rev-vdW-DF2 run on Sn₃PtSe₈ in C2/m, no. 12 (remark: doubtful: the gap is so narrow that the bands may be inverted) finished: electron effective mass m* = 0.32 m0
r²SCAN run on SnGe₃Se₂Te₂ in Cm, no. 8 (remark: doubtful) finished: electron effective mass m* = 0.33 m0
PBE run on ZnCd3SSeTe2 in Pmm2 finished: electron effective mass m* = 0.06 m0
rev-vdW-DF2 run on Na₄H₃F in Pm3̄m, no. 221 finished: electron effective mass m* = 0.45 m0
PBE run on Sc₅InN₆ in C2/m, no. 12 finished: electron effective mass m* = 0.31 m0
PBE run on MgCdGe₂O₆ in R3, no. 146 finished: electron effective mass m* = 0.25 m0
r²SCAN run on Sr₂HfTiO₆ in I4/m, no. 87 (remark: doubtful) finished: electron effective mass m* = 0.82 m0
PBE+D3(BJ) run on CdZn3SeSTe2 in Cm finished: electron effective mass m* = 0.09 m0